DFT results

Calculations on Co2Sc3AlO8 (P4332) with r2SCAN+U yield a K0 of 174 GPa.
With r2SCAN+rVV10, we obtain for VO2F·H2O (Pc) a K0 of 43 GPa.
Calculations on CuAlSiTe4 (I-4) with r2SCAN+rVV10 yield a K0 of 41 GPa.
Calculations on (H3O)PbFe5(HSO4)6(SO4)6 (P1) with r2SCAN+U yield a K0 of 22 GPa.
With r2SCAN, we obtain for Mg5Sc2O8 (Immm) a K0 of 148 GPa.
With r2SCAN, we obtain for ScTa2S4 (P2_1/m) a K0 of 89 GPa.
With r2SCAN+rVV10, we obtain for Na2Ta3N4 (P-3m1) a K0 of 114 GPa.
Calculations on Sc2WRe3 (P6_3/mmc) with r2SCAN yield a K0 of 226 GPa.
With r2SCAN, we obtain for Zr10ON10 (P3m1) a K0 of 183 GPa.
With r2SCAN, we obtain for SrLaFeMoO6 (P2_1) a K0 of 169 GPa.
Calculations on TaNb2C3 (I4/mmm) with r2SCAN yield a K0 of 321 GPa.
With r2SCAN, we obtain for Zr2CN (R-3m) a K0 of 247 GPa.
Calculations on Y3AlN (Pm-3m) with r2SCAN yield a K0 of 93 GPa.
Calculations on Y7CuIr16O48 (P31m) with r2SCAN yield a K0 of 148 GPa.
Calculations on LiSbSeS (Cc) with r2SCAN+rVV10 yield a K0 of 27 GPa.
With r2SCAN, we obtain for TmCrO4Cl (C2/m) a K0 of 88 GPa.